Computed values

We ran r2SCAN ΔSCF on a Ga atom (neighbours O at 1.86, 1.92, 1.94 and 1.96 Å; H at 1.65 Å; nearest metal Zn at 2.81 Å; 1.65 Å from the defect) at interstitial H (charge -1; as H on metal; nearest metals Ga at 1.7 Å, Zn at 1.7 Å, Zn at 2.8 Å, Ga at 3.1 Å and Zn at 3.2 Å) in amorphous InGaZnO4 (remark: not checked against measurements; a learned potential made the glass; usually not the lowest form at this charge; without the cell's charged background, about 0.2 eV higher per unit of positive charge) and found that its Ga 2p core-level shift (CLS) from the mean Ga binding energy in the pristine film is -0.44 eV.

When a Ga atom (bonded to 3 As at 2.57 to 2.81 Å; 2.7 Å from the defect's centre; 2.4 Å into the In0.5Ga0.5As from the interface) at O on As's site with added H (charge 0; 4.4 Å into the In0.5Ga0.5As from the interface) in a stack of Al2O3 on In0.5Ga0.5As(001) with As termination is calculated with r2SCAN ΔSCF on HSE06 geometries (remark: atoms' shifts narrowly missed their lab check; one small model of the interface; the alloy is an ordered stand-in), the EB(Ga 2p) − ⟨EB⟩(Ga 2p inside defect-free In0.5Ga0.5As) is -0.45 eV.